Simulation summary

r²SCAN+U run on SrLaNiO4 in Cmcm finished: avg. on-site spring constant k of Sr = 132 N/m, avg. on-site spring constant k of La = 161 N/m, avg. on-site spring constant k of Ni = 357 N/m, avg. on-site spring constant k of O = 120 N/m
DFT (r2SCAN) run on KGa3 in I-4m2 finished: avg. on-site spring constant k of K = 24 N/m, avg. on-site spring constant k of Ga = 99 N/m
DFT (r2SCAN) run on Rb2PtH6 in Fm-3m finished: avg. on-site spring constant k of Rb = 30 N/m, avg. on-site spring constant k of Pt = 551 N/m, avg. on-site spring constant k of H = 97 N/m
r²SCAN+rVV10 run on P2S7 in P21/c finished: avg. on-site spring constant k of P = 374 N/m, avg. on-site spring constant k of S = 169 N/m
DFT (r2SCAN) run on Ca2ZrTiSi2O10 in P-1 finished: avg. on-site spring constant k of Ca = 122 N/m, avg. on-site spring constant k of Zr = 377 N/m, avg. on-site spring constant k of Ti = 350 N/m, avg. on-site spring constant k of Si = 702 N/m, avg. on-site spring constant k of O = 269 N/m
DFT (r2SCAN) run on trisodium antimonate in P2/c finished: avg. on-site spring constant k of Na = 72 N/m, avg. on-site spring constant k of Sb = 560 N/m, avg. on-site spring constant k of O = 193 N/m
DFT (r2SCAN) run on In2SiO5 in Pnnm finished: avg. on-site spring constant k of In = 300 N/m, avg. on-site spring constant k of Si = 666 N/m, avg. on-site spring constant k of O = 273 N/m
DFT (r2SCAN) run on double perovskite barium neodymium niobate finished: avg. on-site spring constant k of Ba = 88 N/m, avg. on-site spring constant k of Nd = 231 N/m, avg. on-site spring constant k of Nb = 402 N/m, avg. on-site spring constant k of O = 148 N/m
DFT (r2SCAN) run on KNaPrNbO5 in P4/nmm finished: avg. on-site spring constant k of K = 28 N/m, avg. on-site spring constant k of Na = 75 N/m, avg. on-site spring constant k of Pr = 195 N/m, avg. on-site spring constant k of Nb = 633 N/m, avg. on-site spring constant k of O = 191 N/m
DFT (r2SCAN) run on lithium orthoarsenate in Pmn21 finished: avg. on-site spring constant k of Li = 79 N/m, avg. on-site spring constant k of As = 820 N/m, avg. on-site spring constant k of O = 264 N/m
DFT (r2SCAN) run on La2O2(SeO4) in C2/c finished: avg. on-site spring constant k of La = 186 N/m, avg. on-site spring constant k of Se = 950 N/m, avg. on-site spring constant k of O = 215 N/m
r²SCAN+rVV10 run on Sr4SeS3 in C2/m finished: avg. on-site spring constant k of Sr = 85 N/m, avg. on-site spring constant k of Se = 86 N/m, avg. on-site spring constant k of S = 78 N/m
r²SCAN+rVV10 run on rubidium hexachloroplumbate(IV) in Fm-3m finished: avg. on-site spring constant k of Rb = 17 N/m, avg. on-site spring constant k of Pb = 232 N/m, avg. on-site spring constant k of Cl = 62 N/m
DFT (r2SCAN) run on orthorhombic gadolinium orthoaluminate finished: avg. on-site spring constant k of Gd = 226 N/m, avg. on-site spring constant k of Al = 319 N/m, avg. on-site spring constant k of O = 223 N/m
r²SCAN+rVV10 run on AgGaTeS in Cc finished: avg. on-site spring constant k of Ag = 50 N/m, avg. on-site spring constant k of Ga = 148 N/m, avg. on-site spring constant k of Te = 126 N/m, avg. on-site spring constant k of S = 138 N/m
r²SCAN+rVV10 run on AgInGeSe4 in I-4 finished: avg. on-site spring constant k of Ag = 49 N/m, avg. on-site spring constant k of In = 134 N/m, avg. on-site spring constant k of Ge = 210 N/m, avg. on-site spring constant k of Se = 123 N/m